Computed values

| formula | system | functional | E_vac − E_VBM [eV] |
|---|---|---|---|
| MoO3 | sheet | PBE | 8.49 |